DFT results

rev-vdW-DF2 run on reaction Ru(C6H6)* → Ru(cyclo[CCHCHCHCHCH])* + H* on Ru(10-15) (remark: the barrier may be too low, as DFT didn't follow the whole path) finished: d(C–H) at the transition state for the bond being cleaved = 1.55 Å, magnitude of the imaginary frequency at the transition state in the rigid-slab approximation = 860 cm⁻¹, q_Bader(ads) at the TS = -0.49 e, ZPE correction to the forward barrier = -0.18 eV
rev-vdW-DF2 run on CH₃CH₂CH₂* dissociation to CH₃CH₂CH* + H* at the (111) surface of rhodium finished: d(C–H) at the transition state for the bond being cleaved = 1.58 Å, magnitude of the imaginary frequency at the transition state in the rigid-slab approximation = 751 cm⁻¹, q_Bader(ads) at the TS = -0.10 e, ZPE correction to the forward barrier = -0.09 eV
rev-vdW-DF2 run on hydrogen atom transfer from adsorbed 1,3-cyclohexadiene to the Mo(110) surface to leave the adsorbed CH₂CHCHCHCHCH ring, chd: 1,3-cyclohexadiene finished: d(C–H) at the transition state for the bond being cleaved = 1.52 Å, magnitude of the imaginary frequency at the transition state in the rigid-slab approximation = 928 cm⁻¹, q_Bader(ads) at the TS = -1.18 e, ZPE correction to the forward barrier = -0.13 eV
rev-vdW-DF2 run on CH₃CH(CH₃)OH* dissociation to CH₃C(CH₃)OH* + H* on F/Ir(111) with 11.6 F atoms/nm², 1.03 nm² surface supercell (remark: the barrier may be too low, as DFT didn't follow the whole path) finished: d(C–H) at the transition state for the bond being cleaved = 1.62 Å, magnitude of the imaginary frequency at the transition state in the rigid-slab approximation = 538 cm⁻¹, q_Bader(ads) at the TS = 0.65 e, ZPE correction to the forward barrier = -0.17 eV